| Formula | Space group | Case | Theory | Remark | Result |
|---|---|---|---|---|---|
| In2SeS | P-6m2 | neutral S-on-In antisite (next to 1 In and 3 S), under +0.8% of biaxial strain in the (0001) plane, 32-atom cell | LDA | - | calculated widest DOS gap near the Fermi level EF 0.372 eV; calculated highest occupied to lowest unoccupied eigenvalue gap 0.000 eV |
| CsCl-type YIn | - | - | r2SCAN | - | VRH Poisson's ratio 0.332 |
| Mo2S3Se | P-3m1 | Te substituting for Se, 1 in 6 | LDA | doubtful: it includes the strain energy of another functional's geometry | energy of substitution 0.96 eV |
| Co3Pd | Imm2 | - | SevenNet-l3i5 (machine-learned potential) | - | volume 12.3 Å³/atom |
| ThTiB4 | Cmmm | C substituting for B (site 2 of 3), 3.12% C | r2SCAN | - | electronic density of states near the Fermi level (within about 0.4 eV) 0.265 states/eV per atom |
| SnCuO₂ | P4mm | freestanding sheet, 3 layers | PBE+D3(BJ) | doubtful | WF 5.17 eV |
| Ag6AlBi | Pmm2 | Mg substituting for Al, 1 in 4 | PBEsol | - | electronic density of states near the Fermi level (within about 0.4 eV) 0.274 states/eV per atom |
| In₄AlP₃As₂(11-20) surface | R3m | 8.2 Å film | PW91 | - | VBM depth below vacuum 5.20 eV |